coherent, periodic (001) multilayer of perovskite-phase BaTiO3 and BaZrO3, alternating 1 and 1 cation planes, zero stress by DFT (PBEsol) (remark: not checked against measurements) => ΔE vs. 0.5 BaTiO3 (perovskite) + 0.5 BaZrO3 (perovskite) 31.2 meV per formula unit
interstitial oxygen just below the ruthenium (0001) surface, weakest-bound of 6 O_ads per cell (10.5 nm⁻²) taken to its lowest-energy site with depth between 2.15 and 4.3 Å, the rest remaining O_ads by BEEF-vdW on rescaled rev-vdW-DF2 geometries (remark: the same calculation in rev-vdW-DF2 missed its lab check on pure metals) => energy relative to the adsorbed state O* 3.24 eV